Compound, Space group, Case, Method, Remark, Result, measured
HfTiSe2Te2, -, "2D slab, uniaxial ε = +0.5% along the shortest lattice translation", PBE, -, a-axis length 3.782 Å; unit-cell edge length b 6.513 Å; mean distance to the closest neighbouring atom 2.670 Å; vertical height h between the lowest and highest atoms 3.346 Å; distance from hafnium to the closest atom in its first coordination shell 2.628 Å; largest Hf–ligand distance in the first coordination shell 2.906 Å, -
monoclinic Pb4S2SeTe, #6, -, LDA, doubtful, hole eff. mass (directional harmonic avg.) 0.314 m₀, -
zinc-blende CuCl, F-43m, -, HSE06, -, theoretical lowest direct bandgap 2.448 eV, band gap 3.5 eV (direct)
LiF, -, -, RPBE, -, theoretical lowest direct bandgap 8.616 eV, band gap 14.0 eV (approximate value)